We ran r²SCAN+rVV10 on rescaled rev-vdW-DF2 geometries on atomic B on the Ru(10-10) surface (1.4 B atoms/nm², most stable site) (remark: the same calculation in rev-vdW-DF2 missed its lab check on pure metals) and found that its B chemisorption energy (gas ref. BH3 − 3/2 H2, exothermic negative) is -1.41 eV.
We ran r²SCAN+rVV10 on the reaction As4(g) → As4* (adsorption of a growth species) on clean InAs(001)-β2(2×4) (2.96 nm² cell) (remark: not checked against measurements) and found that its adsorption energy E_ad (more negative means stronger binding) is -0.91 eV.